Computed values

| Crystal | Space group | Functional | Voigt–Reuss–Hill shear modulus [GPa] | Young's modulus (Voigt–Reuss–Hill average) [GPa] | Poisson's ratio (Voigt–Reuss–Hill average) | Estimated Vickers hardness (empirical correlation) [GPa] | Polycrystalline longitudinal sound velocity [km s⁻¹] | Aggregate shear-wave velocity VS [km s⁻¹] |
|---|---|---|---|---|---|---|---|---|
| orthorhombic AlIn4P4Sb | Imm2, no. 44 | PET-OMAD-S (machine-learned potential) | 27.23 | 71.21 | 0.307 | 4.112 | 4.568 | 2.409 |